Calculated properties

rev-vdW-DF2 on r2SCAN+rVV10 geometries predicts that the reaction Si-CH3 + NH3 → Si-NH2 + CH4 of one molecule with one Si-CH3 bond in a-SiC:H (42 at.% H, Si40C44H60) (at one 1.87 Å bond picked for a low transition state, with the attacked Si bonded to 1 H and 3 C, and the leaving C to 3 H and 1 Si at angles of 107°, 112° and 114° to the bond) (remark: the same calculation in r2SCAN+rVV10 missed its lab check on reaction energies; the glass is a bond-switching model) has an overall reaction energy from the separated molecule and glass to the reacted glass and gaseous by-product (negative if exothermic) of -0.57 eV. RPBE//rev-vdW-DF2 predicts that the reaction C2H2* → 2 CH* on Si-terminated Mo5Si3(110) (remark: not checked against measurements) has a reaction energy at infinite separation of the adsorbed species of 0.17 eV. ωB97M-V//r2SCAN+rVV10 gives the reaction [C2H3O2]* + MoO2Cl2 → Cl* + [C2H3O2]MoO2Cl at a full inhibitor layer of acetic acid (bound by AcOH + NH2* → C2H3O2* + NH3; 4.3 per nm²) on amorphous Si3N4 with 4.3 NH2 and 4.3 NH per nm² (1.16 nm² cell) (remark: not checked against measurements; its edge-sharing tetrahedra may be unusually reactive; one patch of a glass that a learned potential made; the slab has a lower form) an overall reaction energy, separated reactants to separated products of 0.45 eV. rev-vdW-DF2 gives the surface step SiN(CH3)2* + H* → HN(CH3)2* + Si* over Si-terminated NiSi2(111) (remark: not checked against measurements) a reaction energy at infinite separation of the adsorbed species of 0.03 eV. RPBE//rev-vdW-DF2 gives the reaction O2* → 2 O* on Si-terminated MnP-type RhSi(011) (axes b < a < c) (remark: not checked against measurements) a reaction energy at infinite separation of the adsorbed species of -2.20 eV. r2SCAN+rVV10//rev-vdW-DF2 gives the reaction AlH2(N(CH3)2)* → AlH(N(CH3)2)* + H* on Al/Co-terminated CoAl(110) (remark: this method puts whole depositions too far uphill; the slab's lower magnetic state isn't used) a reaction energy at infinite separation of the adsorbed species of -0.15 eV. rev-vdW-DF2 gives CFCO* → CF* + CO* on Rh(211) (remark: not checked against measurements) a reaction energy at infinite separation of the adsorbed species of -0.99 eV. RPBE//r2SCAN+rVV10 predicts that the reaction MoO2Cl2 → MoO2Cl* + Cl* on Ru(0001) with 1 ML of H in fcc hollow sites (1.01 nm² supercell) (remark: not checked against measurements) has an energy change from isolated reactants to adsorbed products, surface annealed of 1.21 eV. rev-vdW-DF2//r2SCAN+rVV10 predicts that the reaction H* + H* → H2(g) (recombinative desorption) at the two atoms of one dimer (Ge-H and Ge-H) on strained Si0.75Ge0.25(001)-(2×1):H, lattice-matched in plane to Si (strain −1.0%) (2.36 nm² surface cell) (remark: not checked against measurements; one random arrangement of the alloy) has a ΔE_rxn (separated products) of 1.11 eV, a pre-desorption reaction energy (to adsorbed products) of 1.05 eV and an energy of desorption of the gaseous product of 0.07 eV. optB88-vdW//rev-vdW-DF2 gives HCO* dissociation to CH* + O* on Si-terminated IrSi(011) (cell axes ordered b < a < c) (remark: not checked against measurements) a reaction energy at infinite separation of the adsorbed species of 0.99 eV. r2SCAN+rVV10//rev-vdW-DF2 gives the reaction Hf(N(CH3)2)(NH2)* → Hf(HN(CH3)2)(NH)* on Hf/N-terminated HfN(100) (remark: this method puts whole depositions too far uphill; the program warned about an electronic state) a reaction energy at infinite separation of the adsorbed species of 1.27 eV. optB88-vdW//rev-vdW-DF2 gives the dissociation of adsorbed SiHI2 into adsorbed SiI2 and adsorbed H on the Ru/Si-terminated (110) surface of CsCl-type RuSi (remark: not checked against measurements) a reaction energy at infinite separation of the adsorbed species of 0.48 eV. RPBE//rev-vdW-DF2 gives SiIOH* → SiOH* + I* on the Si-terminated tetragonal WSi2(112) surface (remark: not checked against measurements) a reaction energy at infinite separation of the adsorbed species of -0.28 eV. optB88-vdW//rev-vdW-DF2 gives AlH2Br(ads) → AlH2(ads) + Br(ads) on the Mo(110) surface (remark: this method puts whole depositions too far uphill) a reaction energy at infinite separation of the adsorbed species of -0.39 eV. rev-vdW-DF2//r2SCAN+rVV10 predicts that the reaction MoO2Cl2 → MoOCl2* + O* (dissociative adsorption) on bare Co(0001) (0.84 nm² cell) (remark: not checked against measurements; other bonds change too) has a reaction energy ΔE, separated reactants → product of -1.78 eV. rev-vdW-DF2 gives the conversion of H2O* and I* into HI* and OH* over the silicon-terminated (10-11) facet of hexagonal MoSi2 (remark: not checked against measurements; the surface itself rearranges) a reaction energy at infinite separation of the adsorbed species of 0.50 eV.